* rocksalt SnSe, -1.2% [110] uniaxial strain: HSE12s strain energy 0.743 meV/atom, uniaxial stress σ (positive in tension) -0.731 GPa
* ordered Cd0.5Zn0.5In2O4 (R3m): HSE06 formation energy from the elements -1.50 eV per atom